Computed values

HSE06 predicts that Ta substituting for Zr in ZrMo2O8 in C2/c (1 in 4) (remark: doubtful: it includes the strain energy of another functional's geometry) has an energy of substitution of 2.8 eV.

r2SCAN predicts that Sr on the Rb site (Sr(Rb)) in Rb2AcOsO6 in Fm-3m, #225 (1 in 8) (remark: doubtful) has an energy of substitution of -2.3 eV.

r2SCAN gives a (111) film of Ti6Al2C (about 14 Å thick (on the ordered crystal's own axes), with Ga for the outermost Al) a magnetization M of 0.5 μB/atom.

optB88-vdW gives HgGa4P4Se(11-20) surface in R3m, #160 (7.8 Å film) an electron affinity (EA) of 4.1 eV.